Simulation summary

## Sb4SiSe4S4 (No. 44)
MS2 results
electron effective mass m*: 0.28 mₑ

## Bi2S2Se (No. 71)
PBEsol results
remark: doubtful
electron effective mass m*: 0.16 mₑ

## WO2Cl2 (Cc), sheet, 2 layers
r2SCAN+rVV10 results
electron effective mass m*: 0.52 mₑ

## Cu2MoSe4 (No. 121)
r2SCAN results
electron effective mass m*: 1.23 mₑ

## NaLi3Au4Br8 (R-3m)
PBEsol results
electron effective mass m*: 0.40 mₑ

## LiSnBr3 (No. 36)
r2SCAN+rVV10 results
electron effective mass m*: 0.79 mₑ

## CaAlGeO4F (C2/c)
mBJ results
electron effective mass m*: 0.52 mₑ

## MgV2Cl6 (No. 12)
SCAN+rVV10 results
remark: not the ground state; doubtful
electron effective mass m*: 1.26 mₑ